Task: estimate the r2SCAN+rVV10 result for one Sn atom on free-standing monolayer 1T-SnS2 with two S vacancies, one in each face and as close as they can be (at its deepest site).
Answer: m_Hirshfeld(Sn) 0.00 μB and total magnetic moment 0 μB

Task: estimate the r2SCAN+rVV10 result for one Sn atom on free-standing monolayer 1H-MoS2 with a 21.8° tilt boundary of pentagons and heptagons, with S-S bonds (where it lands) (remark: the spin state depends on the k-mesh).
Answer: m_Hirshfeld(Sn) 0.00 μB and total magnetic moment 2 μB

Q: What does r2SCAN+rVV10 give for isolated Sn atom on a suspended pristine 1T-HfS2 monolayer (at its adsorption site) (remark: the spin state depends on the k-mesh)?
A: The m_Hirshfeld(Sn) is 0.04 μB and the total magnetic moment is 2 μB.

Q: What does r2SCAN+rVV10 give for Sn adatom on a free-standing 1T-ZrS2 monolayer containing a single top-layer S vacancy (where the adatom comes to rest after approaching the upper face) (remark: the spin state depends on the k-mesh)?
A: The m_Hirshfeld(Sn) is 0.01 μB and the total magnetic moment is 2 μB.